Computed values

Within r2SCAN, TiBaGe2O7 [C2, monoclinic] (calculated at 600 K) is found to have a force from third-order IFCs as % of that from second-order IFCs at classical thermal displacements of 22, a four-phonon share of heat-carrying phonon scattering in per cent of 15 and a percent of lattice heat conduction due to interband phonon tunneling of 33.
WSnSrO6 [P-31c, trigonal] was studied in r2SCAN, where its frequency of the most intense IR-active phonon equals 473 cm^-1, its I_IR of the strongest band equals 3467 km/mol, its total IR intensity equals 8446 km/mol and its maximum polar-mode LO frequency ω_LO equals 715 cm^-1.
Within r2SCAN+rVV10, SnZnAg2Te2S2 [Fmm2, orthorhombic] (calculated at 300 K) is found to have a v_median of heat carriers along the axis of smallest κ of 1.1 km/s and a median relaxation time of heat-carrying phonons along the lowest-κ direction of 12 ps.
Within r2SCAN, barium zirconium borate (BaZr(BO3)2) [R-3c, rhombohedral] is found to have a pressure derivative of the highest mode frequency of 7.2 cm-1/GPa, a mode Grüneisen parameter γ of the highest optical phonon of 0.50, a minimum mode Grüneisen parameter γ_min (ω ≥ 50 cm-1) of -3.2 and a K of 86 GPa.
zinc(II) oxide (ZnO) [P6_3mc, hexagonal] was studied in r2SCAN (remark: without LO-TO splitting), where its top zone-centre optical mode equals 563 cm^-1.
Within r2SCAN, Ga4In2O9 [P-3c1, trigonal] is found to have a Fröhlich α (electrons) of 1.11, an E_b (electron polaron) of 82 meV, an effective mass of the electron polaron of 0.28 m₀ and a mean longitudinal optical phonon energy of 73 meV.
Within r2SCAN+SOC, free holes in gamma-diindium triselenide is found to have a Seebeck coefficient α for a doping density of 1e+18/cm³ at 300 K of 540 μV/K, a Seebeck coefficient α for a doping density of 1e+19/cm³ at 300 K of 346 μV/K, a Seebeck coefficient α for a doping density of 1e+20/cm³ at 300 K of 176 μV/K and a Seebeck coefficient α for a doping density of 1e+21/cm³ at 300 K of 63 μV/K.
Within r2SCAN+rVV10, Ba2AuSb [Fm-3m] is found to have a maximum phonon wavenumber of 130 cm^-1, a highest longitudinal-optic mode frequency at the Brillouin zone centre of 130 cm^-1, an average phonon wavenumber of 69 cm^-1, a first-moment Debye temperature of 131 K, a largest phonon DOS gap of 0 cm^-1 and a ZPVE of 12.7 meV/atom.
Within r2SCAN, CoGe2 [Cmce] is found to have a zero-point volume expansion of 0.54 % of volume, an equilibrium volume at 300 K of 14.30 Å³/atom, a mass density at 300 K of 7.90 g/cm^3, a static bulk modulus of 143 GPa, a bulk modulus of elasticity at 0 K of 140 GPa and a bulk modulus of elasticity at 300 K of 136 GPa. In experiments on CoGe2 (face-centered orthorhombic), the density is 7.5 g/cm³.
ScInO3 [R-3] was studied in r2SCAN, where its constant-volume specific heat (Cv, 298 K) equals 0.469 J g⁻¹ K⁻¹.
niobium diboride (NbB2) [I4_1/amd, tetragonal] was studied in r2SCAN, where its energy below which phonons contribute half of the electrical resistivity at 77 K equals 24 meV.
Within r2SCAN, thiogallate-type cadmium thioaluminate is found to have a highest thickness-shear piezoelectric coupling K² of 3.3 %, a maximum effective transverse piezoelectric coefficient e_31,f of 0.27 C m⁻² and a maximum piezoelectric energy-harvesting figure of merit (FOM) of 1.1 GPa.